DFT (PBEsol) gives CaCdOTe [P63mc] a min. optical phonon freq. at Γ (imag. as negative) of 39.05 cm⁻¹.
N12 gives Al2 Pt1 Ru1 [P4/mmm] a volume per atom of 13.5 Å³/atom.
hybrid DFT (HSE06) predicts that SnB2TiSe6 [R-3] (remark: without LO-TO splitting) has a highest optical phonon frequency at Γ of 724 cm⁻¹.
PBEsol+DMFT predicts that half-Heusler TaRhSn (+1.5% (001) biaxial strain) has a computed VBM–CBM gap of 1.00 eV.